ωB97X-D3(BJ) run on transition state of the gas-phase reaction Hf(CH3O)(MeCp)2(CH3) + Si(NH2)4 → Hf(NHSi(NH2)3)(MeCp)2(CH3) + CH3OH, singlet path; second reactant: a molecular model of an amino group; surface modeled: silicon nitride finished: H-O distance (forming bond) = 1.12 Å, H-O Mayer bond order (forming bond) = 0.55
LAK on r2SCAN geometries run on a-InGaZnO (In:Ga:Zn = 5:1:6), O atom (bonded to 1 In and 3 Zn; 3.34 Å from the defect) at interstitial H (charge -1; as H on metal; nearest metals In at 1.9 Å, Zn at 1.9 Å, Zn at 3.0 Å, In at 3.1 Å and In at 3.3 Å) (remark: such values missed their lab check; a learned potential made the glass; usually not the lowest form at this charge) finished: quadrupole coupling C_Q of ¹⁷O = 3.05 MHz
rev-vdW-DF2 with spin-orbit coupling run on heterobilayer with SnS2 on top of polar CuInP2Se6, √3×√3/1×1 supercell, twist angle 30°, polar layer strained to match, its polarization pointing toward SnS2, which is on its Cu side (remark: not checked against measurements) finished: calculated band gap = 0.3 eV
optB88-vdW//rev-vdW-DF2 run on the reaction PtF3* → PtF2* + F* on Si-terminated PtSi(011) (axes b < a < c) (remark: this method puts whole depositions too far uphill) finished: reaction energy (each species adsorbed separately) = -1.16 eV